Q: What does rev-vdW-DF2 give for splitting of Ir(CH2CHCH2)3* into Ir(CH2CHCH2)2* and CH2CHCH2* on the (211) face of iridium with preadsorbed hydrogen at 5.5 × 10¹⁴ cm⁻² (1.82 nm² of surface per periodic cell) (remark: this method missed its lab check on clean surfaces' barriers)?
A: The reaction barrier measured from the adsorbed reactant is 0.27 eV and the ΔETS relative to the clean surface (gas-phase reference for both) is 1.96 eV.

Q: What does rev-vdW-DF2 give for the reaction Ti(cyclo[CCHCHCHCH])(CH3)2(Cp)* → Ti(CH3)2(Cp)* + cyclo[CCHCHCHCH]* on Si-terminated TiSi(210) (axes b < c < a) (remark: this method missed its lab check; an adsorbate's ring lies on the surface, and has nearly left its metal)?
A: The reaction barrier measured from the adsorbed reactant is 0.90 eV.

Task: estimate the r²SCAN+rVV10//rev-vdW-DF2 result for the transfer of one hydrogen atom from SiH2Cl2* to the surface, leaving SiHCl2*, on NiSi(111) (Ni/Si-terminated, 1.7 preadsorbed CH2CHCH2/nm²) (1.16 nm² of surface per periodic cell) (remark: the same calculation in rev-vdW-DF2 missed its lab check on clean surfaces' barriers; the saddle is mainly another motion than the bond's breaking).
Answer: reaction barrier measured from the adsorbed reactant 0.09 eV, reverse Ea relative to isolated adsorbed products 1.57 eV, TS energy vs. gas-phase reactant -0.35 eV and ΔETS relative to the clean surface (gas-phase reference for both) -0.09 eV

Task: estimate the r²SCAN+rVV10//rev-vdW-DF2 result for the MoSi2(110) surface step MoF5(a) → MoF4(a) + F(a) (tetragonal phase, Mo/Si-terminated) (remark: the same calculation in rev-vdW-DF2 missed its lab check; it probably has a faster way to split).
Answer: reaction barrier measured from the adsorbed reactant 0.39 eV and TS energy vs. gas-phase reactant -3.30 eV

Q: What does rev-vdW-DF2 give for the reaction Al(CH3CH(CH2)CH3)(Me-amd)* → Al(CH3CH(CH2)CH3)* + Me-amd* on Al-terminated Ni2Al3(10-11) (Me-amd: N,N'-dimethylacetamidinate) (remark: this method missed its lab check; DFT didn't follow the whole path)?
A: The reaction barrier measured from the adsorbed reactant is 0.83 eV.

Task: estimate the r²SCAN+rVV10//rev-vdW-DF2 result for CH3CHCH2* → CH3CCH2* + H* on Si/Ti-terminated Ti5Si3(0001) (remark: the same calculation in rev-vdW-DF2 missed its lab check; run without spin, with rev-vdW-DF2's change with spin added; the program warned about an electronic state).
Answer: reaction barrier measured from the adsorbed reactant 0.68 eV and TS energy vs. gas-phase reactant -1.33 eV

Q: What does r²SCAN+rVV10//rev-vdW-DF2 give for HCOOH* → CHOH* + O* on Rh(111) with 2.5 nm⁻² of preadsorbed N,N'-dimethylacetamidinate (1.57 nm² cell, Me-amd: N,N'-dimethylacetamidinate) (remark: the same calculation in rev-vdW-DF2 missed its lab check on clean surfaces' barriers; the barrier may be too high, as the path starts above the reactants' lowest state; the slab's lower magnetic state isn't used)?
A: The reaction barrier measured from the adsorbed reactant is 0.96 eV and the reverse Ea relative to isolated adsorbed products is 0.91 eV.

Q: What does rev-vdW-DF2 give for adsorbed CH3CH(CH3)OH → adsorbed CH3CH(CH3)O + adsorbed H on Ru(0001) bearing 1.9 adsorbed chd per nm² (1.59 nm² cell, chd: 1,3-cyclohexadiene) (remark: this method missed its lab check on clean surfaces' barriers)?
A: The reaction barrier measured from the adsorbed reactant is 0.47 eV.

Task: estimate the optB88-vdW//rev-vdW-DF2 result for the reaction Al(iPr-amd)Cl* → Al(iPr-amd)* + Cl* on Al/Cu-terminated θ-CuAl2(101) (iPr-amd: N,N'-diisopropylacetamidinate) (remark: the same calculation in rev-vdW-DF2 missed its lab check; the top lies below the separated reactants or products).
Answer: reaction barrier measured from the adsorbed reactant 0.29 eV

Q: What does RPBE//rev-vdW-DF2 give for the reaction Pt(CO)2* → Pt(CO)* + CO* on Pt(111)?
A: The reaction barrier measured from the adsorbed reactant is 0.22 eV.

Task: estimate the rev-vdW-DF2 result for the reaction Al(CH3CH(CH2)CH3)3* → Al(CH3CH(CH2)CH3)2* + CH3CH(CH2)CH3* on Al-terminated RuAl(100) (remark: this method missed its lab check).
Answer: reaction barrier measured from the adsorbed reactant 0.71 eV

Task: estimate the rev-vdW-DF2 result for H loss from Si3H8* to give SiH3SiHSiH3* and H* on the Si-terminated (10-12) facet of NbSi2 already carrying 16.3 F adatoms per nm² (1.53 nm² of surface per periodic cell) (remark: this method missed its lab check on clean surfaces' barriers; the surface itself rearranges; the layer rearranges into a lower form than its reference; it may split as it lands; the layer has a lower arrangement that the search missed; counts from the reactant's rearranged layer; may include a further rebuilding of the surface).
Answer: reaction barrier measured from the adsorbed reactant 1.03 eV

Q: What does optB88-vdW//rev-vdW-DF2 give for SiHI2* dissociation to SiHI* and I* on C54-phase TiSi2(131) with mixed Si/Ti termination (indexed with a < b < c) (remark: the same calculation in rev-vdW-DF2 missed its lab check)?
A: The reaction barrier measured from the adsorbed reactant is 0.03 eV.

Task: estimate the r²SCAN+rVV10//rev-vdW-DF2 result for the reaction HI* → H* + I* on Si-terminated Mo3Si(110) precovered with 6.7 I per nm² (1.35 nm² cell) (remark: the same calculation in rev-vdW-DF2 missed its lab check on clean surfaces' barriers).
Answer: reaction barrier measured from the adsorbed reactant 0.52 eV and reverse Ea relative to isolated adsorbed products 0.70 eV

Q: What does optB88-vdW//rev-vdW-DF2 give for the reaction CH4* → CH3* + H* on Al/Co-terminated CoAl(110) precovered with 4.4 AlCl per nm² (0.91 nm² cell) (remark: the same calculation in rev-vdW-DF2 missed its lab check on clean surfaces' barriers; the program warned about an electronic state)?
A: The reaction barrier measured from the adsorbed reactant is 0.73 eV.

Task: estimate the rev-vdW-DF2 result for cleavage of the bond between Al and CH3CH(CH2)CH3 in CpAl(CH3CH(CH2)CH3)2* yielding CpAl(CH3CH(CH2)CH3)* + CH3CH(CH2)CH3* on the Al/Rh-terminated RhAl(110) slab (remark: this method missed its lab check; an adsorbate's ring lies on the surface, and has nearly left its metal).
Answer: reaction barrier measured from the adsorbed reactant 0.39 eV

Q: What does optB88-vdW//rev-vdW-DF2 give for the reaction HfH(cyclo[CCHCHCHCH])Cp(NH)* → Hf(cyclo[CCHCHCHCH])Cp(NH)* + H* on Hf/N-terminated HfN(100) (remark: the same calculation in rev-vdW-DF2 missed its lab check)?
A: The reaction barrier measured from the adsorbed reactant is 0.68 eV.

Q: What does optB88-vdW//rev-vdW-DF2 give for CH3CHCH2(ads) → CH2CHCH2(ads) + H(ads) on Si-terminated PtSi(011), axes b < a < c, at an Si precoverage of 15.8 nm⁻² (1.58 nm² of surface per periodic cell) (remark: the same calculation in rev-vdW-DF2 missed its lab check on clean surfaces' barriers; the surface itself rearranges; the barrier may be too high, as the path starts above the reactants' lowest state; the search may have missed a lower arrangement of the layer)?
A: The reaction barrier measured from the adsorbed reactant is 1.93 eV.

Q: What does RPBE//rev-vdW-DF2 give for the reaction AlCpI* → Al(Cp)* + I* on Al/Cu-terminated η2-CuAl(001) (axes b < c < a) (remark: an adsorbate has partly split)?
A: The reaction barrier measured from the adsorbed reactant is 0.67 eV.

Q: What does optB88-vdW//rev-vdW-DF2 give for SiH(CH3)3* → SiH(CH3)2* + CH3* on (CH3)3CN-precovered Mo(110) (2.9 (CH3)3CN/nm²) (1.75 nm² of surface per periodic cell) (remark: the same calculation in rev-vdW-DF2 missed its lab check on clean surfaces' barriers; only an estimate, as no saddle converged)?
A: The reaction barrier measured from the adsorbed reactant is 1.15 eV and the TS energy vs. gas-phase reactant is 0.61 eV.

Q: What does rev-vdW-DF2 give for the reaction SiH3N(C(CH3)(NCH(CH3)2))(CH(CH3)2)* → iPr-amd* + SiH3* on Co(0001) (iPr-amd: N,N'-diisopropylacetamidinate) (remark: this method missed its lab check; a lower, chelated state may have been missed; the path may rise further; it probably has a faster way to split; only an estimate, as no saddle converged; further bonds break past the saddle)?
A: The reaction barrier measured from the adsorbed reactant is 0.31 eV.

Q: What does optB88-vdW//rev-vdW-DF2 give for the reaction SiBr3CH3* → SiBr2CH3* + Br* on Si-terminated Mo5Si3(110) (remark: the same calculation in rev-vdW-DF2 missed its lab check; an adsorbed state has a lower form, perhaps behind a barrier; DFT didn't follow the whole path)?
A: The reaction barrier measured from the adsorbed reactant is 0.41 eV.

Task: estimate the rev-vdW-DF2 result for H loss from SiH2Cl2* to give SiHCl2* and H* on the Si-terminated (10-12) facet of TaSi2 already carrying 15.7 F adatoms per nm² (1.53 nm² of surface per periodic cell) (remark: this method missed its lab check on clean surfaces' barriers; the surface itself rearranges; the layer rearranges into a lower form than its reference; it may split as it lands; the layer has a lower arrangement that the search missed; counts from the reactant's rearranged layer; the search may have missed a lower arrangement of the layer; may include a further rebuilding of the surface).
Answer: reaction barrier measured from the adsorbed reactant 1.75 eV

Q: What does r²SCAN+rVV10//rev-vdW-DF2 give for the reaction Zr(CH3C(CH2)CH3)Br3* → ZrBr3* + CH3C(CH2)CH3* on Al-terminated D023-ZrAl3(110) (remark: the same calculation in rev-vdW-DF2 missed its lab check; close to its periodic image, so may depend on the cell's size)?
A: The reaction barrier measured from the adsorbed reactant is 1.23 eV.

Q: What does optB88-vdW//rev-vdW-DF2 give for Co(CH2CHCH2)(CO)3* ⟶ Co(CO)3* + CH2CHCH2* on Co/Si-terminated CoSi(100) with a CH3 areal density of 5.1 per nm² (1.56 nm² of surface per periodic cell) (remark: the same calculation in rev-vdW-DF2 missed its lab check on clean surfaces' barriers; the barrier may be too high, as the path starts above the reactants' lowest state)?
A: The reaction barrier measured from the adsorbed reactant is 1.61 eV, the TS energy vs. gas-phase reactant is 0.22 eV and the ΔETS relative to the clean surface (gas-phase reference for both) is 1.05 eV.

Q: What does RPBE//rev-vdW-DF2 give for the dissociation of adsorbed CH2CHCHO into adsorbed CH2CHCO and H on Ni(111)?
A: The reaction barrier measured from the adsorbed reactant is 0.60 eV and the TS energy vs. gas-phase reactant is 0.11 eV.

Task: estimate the r²SCAN+rVV10//rev-vdW-DF2 result for the reaction Co(acac)2* → Co(acac)* + acac* on Co/Si-terminated CoSi2(110) (acac: acetylacetonate) (remark: the same calculation in rev-vdW-DF2 missed its lab check; may be bound too weakly, as this method favours another spin).
Answer: reaction barrier measured from the adsorbed reactant 0.51 eV and TS energy vs. gas-phase reactant -2.73 eV

Task: estimate the rev-vdW-DF2 result for the reaction cyclo[C(CH3)(SiH2)CHCHCHCH]* → cyclo[C(CH3)(SiH)CHCHCHCH]* + H* on Si-terminated ZrSi2(021) (axes c < a < b) (remark: this method missed its lab check; the barrier may be too low, as DFT didn't follow the whole path).
Answer: reaction barrier measured from the adsorbed reactant 0.54 eV

Q: What does optB88-vdW//rev-vdW-DF2 give for the reaction Ru(CO)4* → Ru(CO)3* + CO* on Ru/Si-terminated CsCl-type RuSi(110) precovered with 4.1 CO per nm² (0.97 nm² of surface per periodic cell) (remark: the same calculation in rev-vdW-DF2 missed its lab check on clean surfaces' barriers; it may split as it lands; the barrier may be too high, as the path starts above the reactants' lowest state; the saddle has no imaginary mode on a rigid slab)?
A: The reaction barrier measured from the adsorbed reactant is 0.28 eV.